{"formula": "Ba6NiPt", "sg": "P-31c", "xc": "DFT-r2SCAN", "saturation magnetization [T]": 0.006, "spin polarisation at the Fermi level [%]": -6}
{"formula": "I8Na3SnTl3", "sg": "R-3m", "xc": "r2SCAN+rVV10", "calculated min. direct gap [eV]": 2.93, "calculated electronic band gap Eg with SOC included [eV]": 2.67}
{"formula": "P2PdRhSr", "sg": "I-4m2", "xc": "DFT-r2SCAN", "(ρλ)_max (worst transport axis) [×10⁻¹⁶ Ω m²]": 24.3}
{"formula": "PdTiZn6", "sg": "P4/mmm", "xc": "DFT-r2SCAN", "⟨q_Bader⟩(Ti) [e]": 1.21, "⟨q_Bader⟩(Pd) [e]": -0.66, "⟨q_Bader⟩(Zn) [e]": -0.09}
{"formula": "ClF6O2Sb", "sg": "P2/c", "xc": "r2SCAN+rVV10", "elastic stiffness constant C11 [GPa]": 62.2, "elastic stiffness constant C12 [GPa]": 15.3, "elastic stiffness constant C13 [GPa]": 6.0, "elastic stiffness constant C22 [GPa]": 43.9, "elastic stiffness constant C23 [GPa]": 11.9, "elastic stiffness constant C33 [GPa]": 24.8}
{"formula": "Al2Au8Zn", "sg": "P-1", "xc": "DFT-r2SCAN", "DOS at the Fermi level [per eV per atom]": 0.22}
{"formula": "Ag2Cr2MnSe6", "sg": "C2/m", "xc": "DFT-r2SCAN", "principal EFG component Vzz at the Ag site [×10²¹ V/m²]": -7.18, "Ag quadrupolar asymmetry parameter ηQ": 0.47, "principal EFG component Vzz at the Mn site [×10²¹ V/m²]": -0.99, "Mn quadrupolar asymmetry parameter ηQ": 0.91, "absolute value of eQV_zz/h at the manganese nucleus [MHz]": 7.89, "position of the highest-frequency peak in the manganese NQR spectrum [MHz]": 2.12}
{"formula": "K4HfSe4", "sg": "P42/nmc", "xc": "r2SCAN+rVV10", "hull distance [meV per atom]": 6, "cohesion energy [eV atom⁻¹]": 3.85, "density [g/cm³]": 3.53, "formation energy with SOC [eV atom⁻¹]": -1.497}
{"formula": "Ba4O12Sn3V", "sg": "I4/mmm", "xc": "r2SCAN+U", "vanadium site moment [Bohr magnetons]": 0.82}
{"formula": "As2RuSc6", "sg": "P-62m", "xc": "DFT-r2SCAN", "absorption cross section per unit volume of a small sphere in water from 400 to 700 nm [μm²/μm³]": 15, "absorption cross section per unit volume of a small sphere in water from 700 to 1350 nm [μm²/μm³]": 6.2}
{"formula": "AsGePZn", "sg": "I2_12_12_1", "xc": "DFT-r2SCAN", "Pugh's ductility index (B/G)": 1.56, "longitudinal sound velocity [km/s]": 5.46, "S-wave velocity VS [km/s]": 3.21, "mean acoustic wave velocity [km/s]": 3.56, "Debye temperature TD [K]": 383, "minimum phonon thermal conductivity [W/m·K]": 0.86}
{"formula": "antifluorite disodium telluride", "xc": "r2SCAN+rVV10", "shear modulus [GPa]": 12.4, "elastic modulus (E) [GPa]": 31.3, "Poisson ratio (ν)": 0.26, "density [g/cm³]": 3.04, "B [GPa]": 21.5, "universal anisotropy index A^U": 0.02, "experiment": "density = 2.93 g/cm³ (fluorite, X-ray)"}
{"formula": "MnO12V4", "sg": "C2", "xc": "r2SCAN+U", "average manganese spin moment with its induced spin polarisation included [Bohr magnetons]": 3}
{"formula": "BaNiO5Sm2", "sg": "Immm", "xc": "r2SCAN+U", "remark": "4f levels left out", "hull distance [meV per atom]": 0.0, "density [g/cm³]": 7.40, "total magnetic moment without the 4f contribution [μB per formula unit]": 0.00}
{"formula": "Na3CeAc2S6", "sg": "C2/m", "xc": "r2SCAN+rVV10", "electron effective mass [m0]": 7.10}
{"formula": "Eu2I2Te", "sg": "R-3m", "xc": "r2SCAN+rVV10", "mean Bader basin volume V_Bader of Eu [Å³]": 22.1, "mean Bader basin volume V_Bader of Te [Å³]": 47.8, "mean Bader basin volume V_Bader of I [Å³]": 53.0}
{"formula": "Al6ThY", "sg": "P-6m2", "xc": "DFT-r2SCAN", "spectral width of the hyperbolic regime [eV]": 0.00, "average imaginary part of the interband relative permittivity (800–2500 nm)": 51}
{"formula": "Ag2NbO6P", "sg": "C2/m", "xc": "DFT-r2SCAN", "formation energy per atom [eV atom⁻¹]": -1.94}
{"formula": "Ir3Ni4Zn", "sg": "C2/m", "xc": "DFT-r2SCAN", "density of states at the Fermi level with spin-orbit coupling [per eV per atom]": 0.92, "cohesive energy Ec including the spin-orbit interaction [eV atom⁻¹]": 4.90}
{"formula": "Al3BNb5", "sg": "P6_3/mcm", "xc": "DFT-r2SCAN", "absolute value of eQV_zz/h at the boron nucleus [MHz]": 0.530, "position of the highest-frequency peak in the boron NQR spectrum [MHz]": 0.265}
{"formula": "PSr2Zn", "sg": "Amm2", "xc": "r2SCAN+rVV10", "shear modulus [GPa]": 29.4, "elastic modulus (E) [GPa]": 71.7, "Poisson ratio (ν)": 0.22, "density [g/cm³]": 4.12, "B [GPa]": 42.9, "universal anisotropy index A^U": 0.23}
{"formula": "Au3Ca2Ge", "sg": "Pmm2", "xc": "DFT-r2SCAN", "interband contribution to ε2 at 0.5 eV": 11, "interband contribution to ε2 at 0.75 eV": 15, "interband contribution to ε2 at 1 eV": 25, "interband contribution to ε2 at 1.25 eV": 30, "interband contribution to ε2 at 1.5 eV": 20, "interband contribution to ε2 at 2 eV": 11}
{"formula": "BaCo2O5Y", "sg": "P1", "xc": "r2SCAN+U", "O 2p orbital occupancy per atom": 5.1, "EF-referenced center of mass of the occupied O 2p partial DOS [eV]": -3.45}
{"formula": "BaCe2K3O6", "sg": "C2/m", "xc": "r2SCAN+U", "intraband plasma frequency [eV]": 0.22, "root-mean-square Fermi velocity [×10⁵ m/s]": 0.20, "ρ0 × λ [×10⁻¹⁶ Ω m²]": 222, "plasma frequency along the direction where it is lowest [eV]": 0.06, "highest plasma frequency ωp in any direction [eV]": 0.26, "ρ × λ (best axis) [×10⁻¹⁶ Ω m²]": 153}